Simulation summary

Compound  Symmetry  Case  Method  Remark  Result  measured
ScTaO3F2  Pba2  -  G₀W₀@r2SCAN  -  computed excess of the least direct gap over the band gap by G0W0, before the exciton 0.77 eV  -
CaF2-type platinum dialuminide  -  -  DFT-r2SCAN  -  phonon-limited resistivity at 300 K 7 μΩ cm  -
LaRhZn2Al2  Cmmm  -  DFT-PBEsol  -  net moment 0.0 μB/atom  -
LiCuAl  P3m1  -  DFT-r2SCAN  -  density 4.09 g/cm³; energy above competing phases 18 meV/atom; cohesive energy 3.24 eV/atom; states at Fermi level 0.26 per eV per atom  -
rubidium hydroxide (RbOH)  Cmc2_1  -  r2SCAN+rVV10  -  energy of formation -1.5 eV/atom  RbOH (P21/m): formation enthalpy -101.3 kcal/mol, or -1.464 eV/atom (298 K)
BaCuP  P6_3/mmc  -  r2SCAN+rVV10  -  density 5.58 g/cm³; energy above competing phases -56 meV/atom; cohesive energy 4.20 eV/atom; states at Fermi level 0.11 per eV per atom  -
Pd5HgSe  P4/mmm  -  DFT-PBEsol  -  rise of the phonon-limited resistivity with temperature at 300 K 0.35 % per K  -
Hf2TaN4  Cmmm  wavelength: 633, thickness: 10  PBE, for the best-conducting or the mean polarisation  -  energy of the lowest plasmon for the best-conducting or the mean polarisation 1.59 eV; photon energy at which transitions between bands give an ε2 of 1 for the best-conducting or the mean polarisation 0.60 eV  -
Ba2HfSnO6  Fm-3m  -  DFT-r2SCAN  -  energy of formation -3.1 eV/atom  -
CaHf2N3  P-3m1  -  r2SCAN+rVV10  -  least plasma energy over polarisations 2.95 eV; share of sunlight that a flat surface absorbs 49 %; plasmonic quality −ε1/ε2 at 633 nm 0.70; reflectance at 633 nm 37 %  -
Cd2SbI  I-42d  -  r2SCAN+rVV10  -  net moment 0.0 μB/atom  -
Li2CaTeI2  R3m  -  r2SCAN+rVV10 with independent particles and HSE06's gap, where absorption reaches 1 per μm  by direct transitions alone, 0.75 eV above the indirect gap  photon energy at which absorption reaches 1 per μm 4.55 eV  -